Zn4Te2SSe in No. 38, at 4 GPa
functional: DFT (PBEsol)
mean electron mass: 0.13 electron masses

Pb7SSe3Te3 in No. 8, +1.5% shear strain between [100] and [010]
functional: r2SCAN meta-GGA
remark: doubtful: the cells may differ in a second way, such as a distortion that only some of them made, so their differences needn't come from the stated change
energy relative to the unstrained cell: -2.236 meV/atom
shear stress: 0.193 GPa

SrIn2P2 in No. 194, -3% uniaxial strain along [0001]
functional: MACE-MPA-0 (machine-learned potential)
energy relative to the unstrained cell: 5.980 meV/atom
uniaxial stress, positive in tension: -2.335 GPa

HfZrO4 in No. 8
functional: DFT (PBEsol)
energy of formation: -3.54 eV per atom

TiNBr in No. 65, at 6 GPa
functional: DFT (PBE)
lattice constant a: 6.410 Å
lattice constant b: 9.346 Å
lattice constant c: 3.130 Å
density: 5.021 g/cm³
mean distance to the nearest neighbour: 2.152 Å
mean distance from the Ti site to its first shell of neighbours: 1.990 Å

ZrNbO4 in No. 4
functional: DFT (PBEsol)
remark: doubtful
density of states within about 0.4 eV of the Fermi level: 0.403 states/eV per atom

In2NAs in P-4m2
functional: DFT (PBEsol)
volume: 21.1 Å³ per atom

Si2GeSn in No. 156
functional: revPBE
density of states within about 0.2 eV of the Fermi level: 0.091 states/eV per atom

Ba2TiSnO6 in No. 25, at 9 GPa
functional: DFT (PBE)
remark: doubtful
hole mass (harmonic mean over directions): 1.078 m_e

IrCoNiSi6 in No. 107, -3% biaxial strain in the (001) plane
functional: PET-MAD-S 1.6 (machine-learned potential)
volume: 13.3 Å³ per atom

Sn5GeSi4 in No. 44, -1% biaxial strain in the (001) plane
functional: PET-OMat-S (machine-learned potential)
energy relative to the unstrained cell: 1.637 meV/atom
mean in-plane stress, positive in tension: -0.930 GPa

B6N5P in Cm, +1.2% biaxial strain in the (001) plane
functional: DFT (PBE)
volume: 7.0 Å³ per atom